According to DFT-r2SCAN, CoNb in Pnma has an atomic volume of 14.1 Å³/atom.
At the DFT (LDA) level, NiSeS5F2 in P1 shows a theoretical Eg of 0.18 eV.
At the DFT (LDA) level, the ordered Ga0.4Al0.6As0.2Sb0.8(010) surface in Cm (t_film = 4.3 Å) shows an electron affinity (EA) of 3.87 eV.
According to DFT-PBEsol, the Ge_Al defect (site 1 of 4) in Al8LaMg3 in P3m1 (x_Ge = 12.5%) has a N(E) within ~0.4 eV of EF of 0.451 states/eV per atom.
At the SevenNet-0 (machine-learned potential) level, AgScY2 in P4/mmm shows an E_form of -0.18 eV per atom.
According to DFT-HSE06, Ga2ZnY3 in P4/mmm (remark: doubtful) has a N(E) within ~0.2 eV of EF of 0.385 states/eV per atom.
According to DFT-r2SCAN, the Co_Ga defect in hexagonal GaInO3 in P6_3/mmc (1 out of 8) has a ΔE_sub of 3.00 eV.
According to DFT (LDA), the Hg_Al defect (14-fold site) in Al8Cu4Ca in C2/m (1 out of 16) has a N(E) within ~0.4 eV of EF of 0.240 states/eV per atom.
At the PET-OMAD-S (machine-learned potential) level, the Te_Br defect (site 2 of 2) in BiInTl2Br6 in R3 (1 out of 18) shows a ΔE_sub of 1.55 eV.
At the DFT-HSE06 level, the neutral V_I defect in NbCs2Cl4I2 in I4/mmm (36-site supercell) shows a N(E) within ~0.4 eV of EF of 0.347 states/eV per atom.
According to DFT-HSE06, the neutral Zn_Cd defect (next to 4 S) in Zn5Cd2S6Se in R3m (pure-element reservoirs, 42-atom supercell) has a formation energy of -0.52 eV.
At the DFT-HSE06 level, InAgNi4 in F-43m (remark: not the ground state; doubtful) shows a N(E) within ~0.4 eV of EF of 0.619 states/eV per atom.